1. Sn₆Mn in Cmcm, No. 63, pressurized to 4 GPa: r²SCAN magnetization M 0.50 Bohr magnetons per atom
2. AlGa₄InN₆ in P3, No. 143, -1% axial strain in the [0001] direction: HSE06+BSE power reflection coefficient at 589 nm 18.15 %, index of refraction n for 589 nm light 2.485
3. MnCa₂Se₃ in Cmcm, No. 63, magnetic ordering: ferromagnetic: r²SCAN volume 25.8 Å^3/atom
4. Nb2Co4AlGa in I-4m2: OFR2 computed bandgap 0.00 eV
5. Cd4HfSiO8 in P2/m: mBJ computed minimum vertical band gap 3.151 eV
6. PtAgF6 in R-3: PET-MAD-S 1.6 (machine-learned potential) C11 45.67 GPa, C12 23.58 GPa, C13 27.63 GPa, C33 51.76 GPa, C44 0.59 GPa
7. ordered HfRhSb₀.₇₅As₀.₂₅ in P-43m, No. 215: LDA (remark: doubtful: it includes the strain energy of another functional's geometry) formation energy per atom -0.96 eV per atom
8. calcium metaborate (CaB₂O₄) in Cccm, No. 66: MS-PBEl me* 1.07 m0
9. indium gallium zinc oxide (InGaZnO₄) in R3m, No. 160, -1.5% isotropic strain within the (11-20) plane: r²SCAN (remark: doubtful) reciprocal of the direction-averaged inverse hole effective mass 1.263 m0
10. Cu₆Ni in C2/m, No. 12, -1.5% axial strain in the [010] direction: r²SCAN DOS within ~0.2 eV of EF 0.409 states/eV per atom, strain energy 1.267 meV atom⁻¹, σ (uniaxial, tension positive) -2.662 GPa
11. ZnLuPO in R-3m, No. 166: GGA-PBEsol C13 61.36 GPa, C33 204.4 GPa, C44 58.58 GPa, Poisson's ratio from the Hill-averaged bulk and shear moduli 0.269, longitudinal sound velocity vl (polycrystalline) 5.056 km s⁻¹, S-wave velocity of the polycrystalline material 2.843 km s⁻¹
12. ordered Hf₀.₅Ti₀.₅GeO₄ in C2/m, No. 12, constrained to the HfSnGe₂O₈ lattice: WC computed bandgap 1.22 eV
13. NbGdSe₄ in C2/c, No. 15: r²SCAN DOS within ~0.4 eV of EF 0.111 states/eV per atom, spin polarisation of the electronic states near the Fermi level 8.16 %, largest single-site spin moment (m_max) 6.776 μ_B
14. Y3PdIn5 in P-62m, +0.75% uniaxial strain along [1-100]: GGA-PBEsol DOS within ~0.2 eV of EF 0.315 states/eV per atom, strain energy 0.429 meV atom⁻¹, σ (uniaxial, tension positive) 0.757 GPa
15. IrSb in Fm-3m: HSE DOS within ~0.2 eV of EF 0.470 states/eV per atom, Fermi-surface average of vF 8.736 10⁵ m/s
16. C₁₃H₁₀N₄O₅ in C2, No. 5, -3% isotropic strain within the (010) plane: rVV10 strain energy 2.395 meV atom⁻¹, average in-plane stress (tensile positive) -1.465 GPa
17. C23H11F5O2S2 in P-1, at 0.5 GPa: rVV10 (remark: without LO-TO splitting) top zone-centre optical mode 3188 cm^-1
18. In₄NiLa₂Ge₂ in I4/mmm, No. 139: vdW-DF-cx DOS within ~0.2 eV of EF 0.406 states/eV per atom
19. MgBa₂SeO₆ in Fm-3m, No. 225, (001) plane strained biaxially by +2.4%, remaining dimensions unchanged: MACE-MPA-0 (machine-learned potential) strain energy 11.06 meV atom⁻¹, average in-plane stress (tensile positive) 5.157 GPa
20. Al₄Ga₂Sb₅As in Cm, No. 8: r²SCAN volume 28.2 Å^3/atom
21. γ-trisilicon tetranitride in Fd-3m, No. 227, -1.6% axial strain in the [110] direction: GFN1-xTB (tight binding) me* 1.03 m0 [experiment: Si3N4 (amorphous): electron mass = 0.5 m_e (film, approximate value)]
22. C₄H₅N₃O₅ in P-1, No. 2: rVV10 computed bandgap 2.43 eV
23. SnAuNi₂ in P4/mmm, No. 123: GGA-PBEsol computed bandgap 0.00 eV
24. Ni₂VTe₆ in C2/m, No. 12: BEEF-vdW (remark: doubtful: it includes the strain energy of another functional's geometry) formation energy per atom -0.18 eV per atom
25. CH₇Al₃O in P-1, No. 2: rVV10 me* 1.62 m0
26. Pt7In in Fm-3m, on the lattice of Hg7In: LAK DOS within ~0.2 eV of EF 2.359 states/eV per atom
27. Ir₃Nb₃Ge₂Si in P-62m, No. 189: LAK (remark: doubtful: the average over energy may be far from the value at the Fermi level itself, and can even change the other way) DOS within ~0.2 eV of EF 0.812 states/eV per atom
28. Cs₆TeSO₈F₂ in F-43m, No. 216, (111) plane strained biaxially by +3%, remaining dimensions unchanged: GGA-PBEsol average in-plane stress (tensile positive) 1.436 GPa
29. ordered Rb₁.₅K₀.₅CaPb in Pm, No. 6, (100) plane strained biaxially by +1.5%, remaining dimensions unchanged: optB88-vdW computed bandgap 0.00 eV
30. C₁₈H₁₆S₂ in P2₁/c, No. 14: r²SCAN computed minimum vertical band gap 2.904 eV
31. MoVGe₃As in Cm, No. 8: TASK DOS within ~0.4 eV of EF 0.297 states/eV per atom
32. SnPbSeTe in P6₃mc, No. 186: rev-vdW-DF2 formation energy per atom -0.22 eV per atom